First-principles data

| crystal | space group | system | theory | photon energy of the first bright exciton (counted from HSE06's gap) [eV] |
|---|---|---|---|---|
| LiNbO2 | P63/mmc | gap: HSE06 | the Bethe-Salpeter equation (on r2SCAN's bands, from HSE06's gap) | 2.22 |
| La8O8NS2F | P2/m | gap: HSE06 | the Bethe-Salpeter equation (on r2SCAN's bands, from HSE06's gap) | 3.08 |
| CsGaSe2 | C2/c | gap: HSE06 | the Bethe-Salpeter equation (on r2SCAN's bands, from HSE06's gap) | 3.33 |
| bismuth triborate (BiB3O6) | C2 | gap: HSE06 | the Bethe-Salpeter equation (on r2SCAN's bands, from HSE06's gap) | 4.99 |
| AlIrCl6 | C2 | gap: HSE06 | the Bethe-Salpeter equation (on r2SCAN's bands, from HSE06's gap) | 3.30 |
| rock-salt SrO | Fm-3m | gap: HSE06 | the Bethe-Salpeter equation (on r2SCAN's bands, from HSE06's gap) | 4.38 |